K2YUTe4 in P2/m by r2SCAN+rVV10 => energy above hull 3 meV/atom, cohesive energy 4.23 eV/atom, density 5.27 g/cm³
Sr8In2Ga in C2/m by r²SCAN => elastic constant (C46) 0.9 GPa
C10H5IO3 in P-1 by r2SCAN+rVV10 => shear modulus 6.0 GPa, Young's modulus 15.9 GPa, Poisson ratio 0.33, density 2.33 g/cm³, hydrostatic bulk modulus 13.9 GPa, universal anisotropy index 3.9
Na2PtH4 in I4/mmm by HSE => calculated least direct gap 3.24 eV, calculated band gap with spin-orbit coupling 2.95 eV, calculated least direct gap with spin-orbit coupling 2.95 eV
Cr2Ni6Pd in C2/m by r²SCAN => states at the Fermi level 1.09 per eV per atom
YTaIr2Al in I-4m2 by r²SCAN => formation energy -0.86 eV/atom
AgBi5Se8 in F-43m by r2SCAN+rVV10 => bulk modulus 51 GPa
SrPbCr2O8 in P-3m1 by r²SCAN => electron density of states mass 4.5 m_e, effective density of conduction states at 300 K 2.4e+20 per cm³, distance to the next conduction band 0.09 eV, hole mass 2.6 m_e, hole density of states mass 4.1 m_e, effective density of valence states at 300 K 2.1e+20 per cm³